DFT results

When Ti$_{3}$C$_{2}$ in P$\bar{3}$m1 is calculated with optB88-vdW (remark: doubtful: it includes the strain energy of another functional's geometry), the heat of formation is -0.8 eV per atom.
When CaOsPtSi$_{2}$ in I$\bar{4}$m2 is calculated with LDA, the heat of formation is -0.8 eV per atom.